Computed values

Compound & Symmetry & Case & Theory & Remark & Result \\
\hline
triclinic AuSb$_{2}$F$_{12}$ & P-1 & point defect V$_{F}^{0}$ (site 6 of 6), 30-atom simulation cell & r2SCAN+D3(BJ) & doubtful: the average over energy may be far from the value at the Fermi level itself, and can even change the other way & electronic density of states near the Fermi level (within about 0.4 eV) 0.190 states/eV per atom \\
tetragonal CuCoAs & P4/nmm & - & r2SCAN & - & electronic density of states near the Fermi level (within about 0.4 eV) 0.576 states/eV per atom; spin polarisation of the electronic states near the Fermi level 21.75 %; highest spin moment of any atom 0.600 Bohr magnetons \\
La2Zn7Ag & Amm2 & - & PBEsol & - & electronic density of states near the Fermi level (within about 0.4 eV) 0.640 states/eV per atom \\
hexagonal Ni$_{6}$InSb & P-6m2 & point defect V$_{Ni}^{0}$ (site 2 of 2), 24-atom simulation cell & MS1 & - & electronic density of states near the Fermi level (within about 0.4 eV) 0.909 states/eV per atom \\
rhombohedral TiCuAl$_{5}$ & R3m & point defect Zr$_{Ti}$, 1 out of 4 & HSEsol & - & electronic density of states near the Fermi level (within about 0.4 eV) 0.450 states/eV per atom \\
La6PtSe5 & C2/m & Sr substituting for La (site 1 of 2), 1 in 18 & PBEsol & - & electronic density of states near the Fermi level (within about 0.4 eV) 0.587 states/eV per atom \\
rhombohedral MgV$_{2}$O$_{4}$ & R3m & point defect Vac$_{Mg}^{0}$ (6-fold site), 28-atom simulation cell & r2SCAN & - & electronic density of states near the Fermi level (within about 0.4 eV) 0.378 states/eV per atom; spin polarisation of the electronic states near the Fermi level 99.99 %; net μ$_{spin}$ per cell 14 Bohr magnetons; highest spin moment of any atom 1.772 Bohr magnetons \\
Co2FeSi & Fm-3m & Cu substituting for Co, 1 in 16 & MGGAC & - & electronic density of states near the Fermi level (within about 0.4 eV) 0.252 states/eV per atom; spin polarisation of the electronic states near the Fermi level 11.16 %; net μ$_{spin}$ per cell 45.98 Bohr magnetons; highest spin moment of any atom 3.143 Bohr magnetons \\
tetragonal ordered Sc$_{3}$Ga$_{0.25}$Al$_{0.75}$ & P4/mmm & - & PBEsol & - & electronic density of states near the Fermi level (within about 0.4 eV) 1.278 states/eV per atom \\
trigonal Fe$_{2}$Si & P-3m1 & point defect Pb$_{Si}$, 1 out of 12 & PBEsol & - & electronic density of states near the Fermi level (within about 0.4 eV) 0.739 states/eV per atom; spin polarisation of the electronic states near the Fermi level 19.03 %; net μ$_{spin}$ per cell 24.47 Bohr magnetons; highest spin moment of any atom 2.549 Bohr magnetons \\
orthorhombic Ti$_{5}$Ge$_{2}$Si & Fmmm & point defect Ti$_{Ge}^{0}$, 32-atom simulation cell & r2SCAN & - & electronic density of states near the Fermi level (within about 0.4 eV) 0.941 states/eV per atom \\
hP12-WB$_{2}$ & - & point defect Y$_{W}$, 25% Y substitution & PBEsol+SOC & - & electronic density of states near the Fermi level (within about 0.4 eV) 0.267 states/eV per atom \\
orthorhombic CaCuO$_{2}$ & Cmmm & - & r2SCAN+D4 & - & electronic density of states near the Fermi level (within about 0.4 eV) 0.271 states/eV per atom \\
orthorhombic RuPt$_{4}$NiGe$_{4}$ & Amm2 & point defect V$_{Ge}^{0}$ (next to 6 Pt and 1 Ru), 30-atom simulation cell & r2SCAN & - & electronic density of states near the Fermi level (within about 0.4 eV) 0.478 states/eV per atom \\
tetragonal BaAuZn$_{2}$Si & I4mm & point defect In$_{Zn}$, 1 out of 10 & MS-PBEl & - & electronic density of states near the Fermi level (within about 0.4 eV) 0.368 states/eV per atom \\
AlB2-type MgB2 & P6/mmm & Nb substituting for Mg, 1 in 8 & r2SCAN+SOC & - & electronic density of states near the Fermi level (within about 0.4 eV) 0.259 states/eV per atom \\